First-principles data

* costibite CoSbS [Pmn21]: revPBE DOS near E_F (about ±0.4 eV) 0.235 states/eV per atom
* orthorhombic Sc₂ZrAs₂Se₂ [Pmmm]: r2SCAN meta-GGA DOS near E_F (about ±0.4 eV) 0.321 states/eV per atom
* tetragonal BaSrNb₂O₆ [I4/mmm], nitrogen-on-oxygen substitution (N_O), 1 out of 18: DFT (PBEsol) DOS near E_F (about ±0.4 eV) 0.222 states/eV per atom
* trigonal Ge₇C [P3m1], bismuth-on-germanium substitution (Bi_Ge) (site 2 of 7), dopant: Bi, 14.3%: DFT (PBEsol) DOS near E_F (about ±0.4 eV) 0.278 states/eV per atom
* hexagonal TaN [P6₃/mmc], sulfur-on-nitrogen substitution (S_N), dopant: S, 25%: rev-vdW-DF2 DOS near E_F (about ±0.4 eV) 0.333 states/eV per atom
* orthorhombic W₂GeSiO₈ [Cmmm], nitrogen-on-oxygen substitution (N_O) (next to 1 Si), dopant: N, 12.5%: DFT (PBE) DOS near E_F (about ±0.4 eV) 0.187 states/eV per atom
* orthorhombic Au₂Ag₇InSn₂ [Amm2]: DFT (PBEsol) DOS near E_F (about ±0.4 eV) 0.287 states/eV per atom, excess enthalpy over a mechanical mixture of Amm2 Au₂Ag₇Sn₃ and Amm2 Au₂Ag₇In₃ 4.941 meV atom⁻¹
* monoclinic Ti₂NbN₃ [C2/m]: DFT (PBEsol) DOS near E_F (about ±0.4 eV) 0.436 states/eV per atom
* tetragonal NaFeAs [P4/nmm], neutral hydrogen at an interstitial site (Hᵢ), 24 atoms per supercell: DFT (PBEsol) DOS near E_F (about ±0.4 eV) 0.531 states/eV per atom
* PdNiSi2 [P21/m], neutral Ni-on-Si antisite (6-fold site), 32-atom cell: DFT (PBE) DOS near E_F (about ±0.4 eV) 0.391 states/eV per atom
* NdRh2Si2 [I4/mmm]: DFT (PBE) DOS near E_F (about ±0.4 eV) 0.464 states/eV per atom
* monoclinic BaPd₂PSb [Cm]: LAK DOS near E_F (about ±0.4 eV) 0.351 states/eV per atom
* Se [Pbam], I substituting for Se, 6.25% I: DFT (PBEsol) DOS near E_F (about ±0.4 eV) 0.485 states/eV per atom
* orthorhombic ScTaGe₄ [F222]: r2SCAN meta-GGA DOS near E_F (about ±0.4 eV) 0.336 states/eV per atom
* monoclinic Hf₄AuZn [C2/m]: PW91 DOS near E_F (about ±0.4 eV) 0.611 states/eV per atom
* trigonal CoNiCu [P3m1]: revTPSS DOS near E_F (about ±0.4 eV) 1.005 states/eV per atom, spin polarisation of the electronic states near the Fermi level -65.04 %, maximum atom-resolved spin moment 1.659 μ_B
* tetragonal Ge [I4₁/amd], neutral germanium vacancy (Vac_Ge), biaxially strained by +1% in the (001) plane, cell of 32 atoms: DFT (PBE) DOS near E_F (about ±0.4 eV) 0.231 states/eV per atom
* trigonal Cu₂Al₃ [P3̄m1], neutral oxygen at an interstitial site (Oᵢ), 30 atoms per supercell: DFT (PBE) DOS near E_F (about ±0.4 eV) 0.255 states/eV per atom
* Y₆I₅Cl, sheet: DFT (PBEsol) DOS near E_F (about ±0.4 eV) 1.082 states/eV per atom
* tetragonal RbWN₂F [P4/mmm], carbon-on-nitrogen substitution (C_N), dopant: C, 25%: TPSS DOS near E_F (about ±0.4 eV) 0.309 states/eV per atom
* IrCoSi4 [R-3m], neutral Si vacancy (10-fold site), 24-atom cell: DFT (PBE) DOS near E_F (about ±0.4 eV) 0.437 states/eV per atom
* PtAgCuIn [Pmmm], Zn substituting for Pt, 25% Zn: WC (remark: doubtful: the k-mesh, or the interpolation on it, may be too coarse) DOS near E_F (about ±0.4 eV) 0.332 states/eV per atom
* monoclinic NbWGeSi₃ [Pm]: r2SCAN meta-GGA DOS near E_F (about ±0.4 eV) 0.247 states/eV per atom
* La2TiMoN4 [P-6m2]: DFT (PBEsol) DOS near E_F (about ±0.4 eV) 0.256 states/eV per atom